[PBEsol] O8P2SrV in C2/m, Se substitutional on O (site 2 of 3), 1 out of 24: substitution energy E_sub = 3.62 eV
[PBEsol] alpha-O5V2 in Pmmn, Se substitutional on O (1-fold site), 1 out of 20: substitution energy E_sub = 3.14 eV
[r2SCAN+SOC] IrPtSi4 in Fddd, Sb substitutional on Si, 1 out of 16 (remark: doubtful: it includes the strain energy of another functional's geometry): substitution energy E_sub = 1.46 eV
[optB88-vdW] ordered Hf0.5Zr0.5Cu3 in Pmm2, Au substitutional on Cu (site 3 of 4), 1 out of 24 (remark: doubtful: it includes the strain energy of another functional's geometry): substitution energy E_sub = -0.47 eV
[r²SCAN] Cr4MoPt in F-43m, Mn substitutional on Cr, 1 out of 16: substitution energy E_sub = -0.11 eV
[vdW-DF-C09] ordered SnSe1.5Te0.5 in Pm, Ge substitutional on Sn (next to 5 Se and 1 Te), 1 out of 8 (remark: doubtful: it includes the strain energy of another functional's geometry): substitution energy E_sub = 0.75 eV
[PBEsol] stannite Cu2SiTe4Zn, Be substitutional on Si, 1 out of 5 (remark: doubtful): substitution energy E_sub = -0.40 eV
[HSE06] In2Na2S6Si in Cc, I substitutional on S (site 1 of 6), 1 out of 24: substitution energy E_sub = 1.57 eV
[PBEsol] GaMg6Zn in I4/mmm, Tl substitutional on Ga, 1 out of 5: substitution energy E_sub = 0.33 eV
[vdW-DF2] C15 TiCo2 in Fd-3m, Ba substituting for Ti, 1 in 8: substitution energy E_sub = 3.36 eV
[r²SCAN] stannite CdCu2GeTe4, Sc substitutional on Cd, 1 out of 4: substitution energy E_sub = -1.11 eV
[PBEsol] BaNiGe in Pnma, Sb substituting for Ge, 1 in 8: substitution energy E_sub = -0.44 eV
[PBEsol] Sc3Ni8In in R3m, Mg substituting for In, 1 in 4: substitution energy E_sub = 0.07 eV
[mBEEF] B2 RuV in Pm-3m, Zr substitutional on vanadium, 1 out of 16 (remark: doubtful: it includes the strain energy of another functional's geometry): substitution energy E_sub = -0.13 eV
[MACE-MPA-0 (machine-learned potential)] shandite-type In2Ni3Se2, Pt substitutional on Ni, 1 out of 12: substitution energy E_sub = -0.21 eV
[r2SCAN+D3(BJ)-ATM] IrN2 in P21/c, Ag substituting for Ir, 1 in 16: substitution energy E_sub = 3.28 eV
[r2SCAN+D3(BJ)] As2BaO8Zr in P-3, Ge substitutional on As, 1 out of 6: substitution energy E_sub = 1.38 eV
[PBEsol] Rh3W in P6_3/mmc, Fe substitutional on Rh, 1 out of 18: substitution energy E_sub = 0.39 eV
[r2SCAN+rVV10] rhombohedral Bi2Se3, Sc substitutional on Bi, 1 out of 14: substitution energy E_sub = -3.66 eV
[PBEsol] CoGa2 in P2_1/m, Cd substitutional on Ga (11-fold site), 1 out of 24: substitution energy E_sub = 0.88 eV
[SCAN+rVV10] ordered CuGa0.5Al0.5Te2 in I-42m, Hg substitutional on Cu, 1 out of 8 (remark: doubtful: it includes the strain energy of another functional's geometry): substitution energy E_sub = 0.71 eV
[r²SCAN] LaIrPtGa2 in Cmme, Co substituting for Pt, 1 in 6: substitution energy E_sub = 2.20 eV
[LDA] GeO5SnSr in C2/c, Pb substitutional on Sn, 1 out of 4 (remark: doubtful: it includes the strain energy of another functional's geometry): substitution energy E_sub = 2.76 eV
[r²SCAN] ordered Cd0.5Zn1.5SiO4 in Imm2, Ge substitutional on Si, 1 out of 4: substitution energy E_sub = 2.75 eV
[PBEsol] HfZrTi2N4 in P4/mmm, Ge substituting for Ti, 1 in 8: substitution energy E_sub = 5.13 eV
[PET-OMAD-S (machine-learned potential)] In5Ga2As3Sb4 in Cm, Zn substituting for Ga (next to 1 As and 3 Sb), 1 in 6: substitution energy E_sub = 0.44 eV
[optB88-vdW] SrAg2Al2 in Cmme, Cd substituting for Al (4-fold site), 1 in 12 (remark: doubtful: it includes the strain energy of another functional's geometry): substitution energy E_sub = 0.20 eV
[PBEsol] P2ScTi2Zr in I4mm, B substitutional on P (next to 4 Sc, 4 Ti and 1 Zr), 1 out of 10: substitution energy E_sub = 2.98 eV
[r²SCAN] MnFe2Ni2 in R-3m, Ru substituting for Fe, 1 in 14: substitution energy E_sub = 0.42 eV
[r²SCAN] ordered Ta1.5Nb0.5VC3 in P4mm, Hf substitutional on vanadium (site 1 of 2), 1 out of 8: substitution energy E_sub = -1.28 eV
[HSE06] palmierite-type Ba3Nb2O8 in R-3m, Bi substitutional on Nb, 1 out of 4: substitution energy E_sub = 8.27 eV
[r²SCAN] EuNiSi2 in Cmcm, Ca substitutional on Eu, 1 out of 8 (remark: not the ground state): substitution energy E_sub = 0.36 eV